| Formula | System | Functional | Remark | Result |
|---|---|---|---|---|
| the aqueous cleavage of the Y-O bond of Y(OH)2(H2O)-OY(OH)2(H2O) (a cluster model of Y2O3) by H2O2 (keeping its O-O bond) | 3 further explicit waters, etchant at 1 mol/L, a path on which the metal first binds the new group | PBE0-D3(BJ)/SMD//B3LYP-D4 | this method missed its lab check; includes the metal's uptake of water; the metal may hold too few waters; forms with a further bridge, which can be much lower, were left out | Gibbs energy of the reactant complex relative to the separated reactants (25 °C) -43.8 kJ/mol; Gibbs energy of the first transition state relative to the separated reactants (Y-O forms, 25 °C) -30.9 kJ/mol; Gibbs energy of the first intermediate relative to the separated reactants (with the bond whole and a new group other than water on the metal, 25 °C) -35.3 kJ/mol; Gibbs energy of the second transition state relative to the separated reactants (2 H transfers, 25 °C) -28.0 kJ/mol; Gibbs energy of the second intermediate relative to the separated reactants (with the bond whole and a new group other than water on the metal, 25 °C) -69.1 kJ/mol; Gibbs energy of the third transition state relative to the separated reactants (Y-O breaks, 25 °C) -25.4 kJ/mol |
| Si–C bond cleavage in the SiC or SiCO cluster model Si(CH2SiH3)2(OH)-CH2SiH3 by HF2⁻ in aqueous solution | 3 extra explicit H2O, [etchant] = 1 M, associative pathway | ωB97M-V/SMD//B3LYP-D4 | this method missed its lab check | Gibbs energy of the reactant complex relative to the separated reactants (25 °C) 18.2 kJ/mol; Gibbs energy of the first transition state relative to the separated reactants (Si-F forms, 25 °C) 75.4 kJ/mol; Gibbs energy of the intermediate relative to the separated reactants (adduct, 25 °C) 57.8 kJ/mol; Gibbs energy of the second transition state relative to the separated reactants (Si-C breaks and H transfer, 25 °C) 154.8 kJ/mol; Gibbs energy of the product complex relative to the separated reactants (25 °C) -78.0 kJ/mol |
| Ge(OSiH3)2(SiH3)-SiH3 + HF2⁻(aq) (Ge–Si cleavage, cluster model of SiGe under native oxide) | 3 extra explicit H2O, [etchant] = 1 M, associative pathway | ωB97M-V/SMD//B3LYP-D4 | this method missed its lab check | Gibbs energy of the reactant complex relative to the separated reactants (25 °C) 23.9 kJ/mol; Gibbs energy of the first intermediate relative to the separated reactants (adduct, 25 °C) 28.9 kJ/mol; Gibbs energy of the second intermediate relative to the separated reactants (with the bond broken and a new group on the center, 25 °C) 130.4 kJ/mol; Gibbs energy of the product complex relative to the separated reactants (25 °C) -35.6 kJ/mol |
| the aqueous cleavage of the Si-O bond of Si(OH)2F-OSi(OH)3 (a cluster model of SiO2) by OH⁻ with N(CH3)4⁺ | 3 further explicit waters, etchant at 1 mol/L, its parts already together, associative path | ωB97M-V/C-PCM//B3LYP-D4 | this method missed its lab check | Gibbs energy of the reactant complex relative to the separated reactants (25 °C) -55.4 kJ/mol; Gibbs energy of the first transition state relative to the separated reactants (Si-O forms and H transfer, 25 °C) -20.5 kJ/mol; Gibbs energy of the intermediate relative to the separated reactants (adduct, 25 °C) -61.9 kJ/mol; Gibbs energy of the second transition state relative to the separated reactants (Si-O breaks, 25 °C) -14.0 kJ/mol; Gibbs energy of the product complex relative to the separated reactants (25 °C) -40.2 kJ/mol |
| OH⁻-induced Si–O scission of Si(NH2)3-OSiH3 (SiON cluster model) in water | 3 extra explicit H2O, [etchant] = 1 M, associative pathway | ωB97M-V/C-PCM//B3LYP-D4 | this method missed its lab check | Gibbs energy of the reactant complex relative to the separated reactants (25 °C) 40.7 kJ/mol; Gibbs energy of the first transition state relative to the separated reactants (Si-O forms and H transfer, 25 °C) 71.9 kJ/mol; Gibbs energy of the intermediate relative to the separated reactants (adduct, 25 °C) 22.3 kJ/mol; Gibbs energy of the second transition state relative to the separated reactants (Si-O breaks, 25 °C) 49.3 kJ/mol; Gibbs energy of the product complex relative to the separated reactants (25 °C) 2.4 kJ/mol |
| aqueous cleavage of the Si-As bond of SiH2(OH)-AsH2 (a cluster model of arsenic-doped silicon) by F⁻ | 3 extra explicit H2O, [etchant] = 1 M, associative pathway | LC-ωPBE-D3(BJ)/SMD//B3LYP-D4 | this method missed its lab check | Gibbs energy of the reactant complex relative to the separated reactants (25 °C) 24.5 kJ/mol; Gibbs energy of the first transition state relative to the separated reactants (Si-F forms, 25 °C) 51.8 kJ/mol; Gibbs energy of the first intermediate relative to the separated reactants (adduct, 25 °C) 34.3 kJ/mol; Gibbs energy of the second transition state relative to the separated reactants (Si-As breaks, 25 °C) 45.5 kJ/mol; Gibbs energy of the second intermediate relative to the separated reactants (with the bond broken and a new group on the center, 25 °C) 36.2 kJ/mol; Gibbs energy of the third transition state relative to the separated reactants (H transfer, 25 °C) 38.0 kJ/mol |
| aqueous cleavage of the Si-O bond of Si(OH)-O at a corner of the cage Si4O6, whose other corners bear H (a cluster model of SiO2) by water | +3 explicit H2O, pure H2O, associative | r²SCAN-D4/SMD//B3LYP-D4 | this method missed its lab check | Gibbs energy of the reactant complex relative to the separated reactants (25 °C) 8.8 kJ/mol; Gibbs energy of the first transition state relative to the separated reactants (Si-O forms, 25 °C) 36.3 kJ/mol; Gibbs energy of the first intermediate relative to the separated reactants (adduct, 25 °C) 22.9 kJ/mol; Gibbs energy of the second intermediate relative to the separated reactants (adduct, 25 °C) 34.3 kJ/mol; Gibbs energy of the third transition state relative to the separated reactants (Si-O breaks and H transfer, 25 °C) 50.2 kJ/mol; Gibbs energy of the product complex relative to the separated reactants (25 °C) -67.5 kJ/mol |
| the aqueous cleavage of the Y-O bond of Y(OH)2(H2O)-OSi(OH)3 (a cluster model of a silicate of Y) by HF with H3O⁺ | 3 further explicit waters, etchant at 1 mol/L, its parts already together, a path on which the metal first binds the new group | PBE0-D3(BJ)/SMD//B3LYP-D4 | this method missed its lab check; includes the metal's uptake of water; the metal may hold too few waters; forms with a further bridge, which can be much lower, were left out | Gibbs energy of the reactant complex relative to the separated reactants (25 °C) -127.7 kJ/mol; Gibbs energy of the first transition state relative to the separated reactants (Y-F forms, 25 °C) -113.3 kJ/mol; Gibbs energy of the first intermediate relative to the separated reactants (with the bond whole and a new group other than water on the metal, 25 °C) -156.1 kJ/mol; Gibbs energy of the second intermediate relative to the separated reactants (with the bond whole and a new group other than water on the metal, 25 °C) -118.4 kJ/mol; Gibbs energy of the product complex relative to the separated reactants (25 °C) -123.5 kJ/mol |